Calculated properties

Formula & Method & Valence offset (film less substrate) [eV] & Conduction offset (film less substrate) [eV] \\
\hline
P-4m2 AlGaAs2(100) [zincblende (110)] on Cmcm Al2TiO5(010) & r2SCAN+rVV10 with HSE06 band edges & 3.58 & 0.610 \\
monoclinic YTaO4(001) grown on 4H SiC(11-20) & r2SCAN+rVV10 with HSE06 band edges & -2.80 & -0.309 \\
cubic Xe(111) grown on trigonal SrMg2As2(0001) & r2SCAN+rVV10 with HSE06 band edges & -4.63 & 0.482 \\
Fd-3m C(100) on Pmc21 ScAlN2(010) [wurtzite (10-10)] & r2SCAN+rVV10 with HSE06 band edges & 1.42 & 2.51 \\
cubic NaCl(100) grown on cubic MgAl2O4(110), lattice match 2 & r2SCAN+rVV10 with HSE06 band edges & -0.250 & -0.835 \\
cubic CaO(100) grown on cubic AlP(100) & r2SCAN+rVV10 with HSE06 band edges & -2.41 & 0.635 \\
cubic Ge(110) grown on orthorhombic Na2PtO2(001) & r2SCAN+rVV10 with HSE06 band edges & 0.885 & -1.63 \\
rhombohedral CdCl2(0001) grown on rhombohedral KLuS2(0001) & r2SCAN+rVV10 with HSE06 band edges & -4.35 & -2.77 \\
cubic K2Se(110) grown on tetragonal KAgO(101), lattice match 2 & r2SCAN+rVV10 with HSE06 band edges & 0.226 & 0.227 \\
P31c Si3N4(10-10) on Pnnm FeP2(001) & r2SCAN+rVV10 with HSE06 band edges & -1.04 & 3.49 \\
monoclinic Ag2SiS3(001) grown on cubic BeS(100) & r2SCAN+rVV10 with HSE06 band edges & 0.0615 & -1.51 \\
Fm-3m KBr(100) on R-3 Y6WO12(11-20) & r2SCAN+rVV10 with HSE06 band edges & -0.810 & 0.290 \\